TlOsOBr₄ (C2/m); r²SCAN+rVV10; D(E_F) with spin-orbit interaction 0.29 per eV per atom
K₃LiP₂O₇ (C222₁), (001)-oriented surface, terminated by a half layer of K over O; r²SCAN; direction-averaged surface stress (tensile positive) 0.0 N/m
La₂Ru₂Ga₃ (P-1), (001)-oriented surface, terminated by Ga over La; r²SCAN; change in distance of the outermost Ga atoms from the slab midplane on relaxation -0.29 Å
HfZrO₄ (Pc), pair made of Y substituting for Zr and Y substituting for Zr, compositionally ordered alloy; PBE0 (remark: the host may rearrange around Y_Zr–Y_Zr(+1); the host may rearrange around Y_Zr(+1)); E_b ((Y_Zr-Y_Zr)⁺ formed from Y_Zr⁰ + Y_Zr⁺, > 0 is attractive) 0.90 eV